{"compound": "CsCaBr3", "space_group": "P63/mmc", "measured": "CsCaBr3 (Pm-3m): density 3.72 g/cm³ (Eu2+-doped)", "method": "PBEsol", "density [g/cm³]": 3.771, "mean distance to the nearest neighbour [Å]": 3.056, "lattice constant a [Å]": 7.710, "lattice constant c [Å]": 7.060, "mean distance from the Ca site to its 6 nearest neighbours [Å]": 2.856}